First-principles data

crystal, symmetry, theory, atomic volume [Å^3/atom]
GaAl2InPAs3, Pm, AM05, 23.5